Computed values

Q: What does r²SCAN give for Tl2Sc2Y2O (No. 139)?
A: The E_form is -1.32 eV/atom.

Task: estimate the revTPSS result for Bi2CoY6 (No. 189).
Answer: E_form -0.52 eV/atom

Q: What does HSE06 give for Cu2TlSe3 (No. 12)?
A: The E_form is -0.25 eV/atom.

Task: estimate the r2SCAN+rVV10 result for As3Se2 (No. 166).
Answer: E_form -0.02 eV/atom

Q: What does r2SCAN+rVV10 give for TlFeBr3 (Pnma)?
A: The E_form is -0.83 eV/atom.

Task: estimate the r²SCAN result for InWTi2 (No. 123).
Answer: E_form -0.22 eV/atom

In experiments on Nb2C (phase not stated), the formation enthalpy is -194.97 kJ/mol (298 K).
Task: estimate the r²SCAN result for alpha-diniobium carbide (No. 62).
Answer: E_form -0.59 eV/atom

Task: estimate the r²SCAN result for MnGdSi (No. 129).
Answer: E_form -0.65 eV/atom